{"compound": "Mg₂HgSe₃", "space_group": "Cc", "system": "temperature: 300", "method": "Boltzmann equation in PBEsol", "isotropic average of κph at T = 300 K from the Peierls-Boltzmann equation at the PBEsol level [W/m-K]": 1.41, "average phonon linewidth-to-frequency ratio at 300 K from the Boltzmann transport equation with PBEsol [%]": 2.80}
{"compound": "chalcopyrite copper aluminum ditelluride", "system": "temperature: 300", "method": "Boltzmann equation in PBEsol", "isotropic average of κph at T = 300 K from the Peierls-Boltzmann equation at the PBEsol level [W/m-K]": 11.78, "PBEsol Boltzmann-transport lattice thermal conductivity κl along the lowest-κ direction at 300 K [W/m-K]": 11.67, "max/min anisotropy ratio of κ_lat at 300 K from Boltzmann transport calculations using the PBEsol functional": 1.01, "average phonon linewidth-to-frequency ratio at 300 K from the Boltzmann transport equation with PBEsol [%]": 1.04, "fraction of lattice thermal conductivity due to wave-like tunneling at 300 K from the Boltzmann transport equation with PBEsol [%]": 0.89, "lab value": "thermal conductivity = 0.0325 W/(cm K) (chalcopyrite)"}
{"compound": "In₄GeS₄", "space_group": "Pa3̄", "system": "temperature: 300", "method": "Boltzmann equation in PBEsol", "isotropic average of κph at T = 300 K from the Peierls-Boltzmann equation at the PBEsol level [W/m-K]": 3.19, "PBEsol Boltzmann-transport lattice thermal conductivity κl along the lowest-κ direction at 300 K [W/m-K]": 3.19, "max/min anisotropy ratio of κ_lat at 300 K from Boltzmann transport calculations using the PBEsol functional": 1.00, "average phonon linewidth-to-frequency ratio at 300 K from the Boltzmann transport equation with PBEsol [%]": 1.17, "fraction of lattice thermal conductivity due to wave-like tunneling at 300 K from the Boltzmann transport equation with PBEsol [%]": 5.64}
{"compound": "Zn2GeSiN4", "space_group": "Pmn21", "system": "temperature: 300", "method": "Boltzmann equation in PBEsol", "isotropic average of κph at T = 300 K from the Peierls-Boltzmann equation at the PBEsol level [W/m-K]": 57.13, "PBEsol Boltzmann-transport lattice thermal conductivity κl along the lowest-κ direction at 300 K [W/m-K]": 49.64, "max/min anisotropy ratio of κ_lat at 300 K from Boltzmann transport calculations using the PBEsol functional": 1.26, "average phonon linewidth-to-frequency ratio at 300 K from the Boltzmann transport equation with PBEsol [%]": 0.59, "fraction of lattice thermal conductivity due to wave-like tunneling at 300 K from the Boltzmann transport equation with PBEsol [%]": 0.31}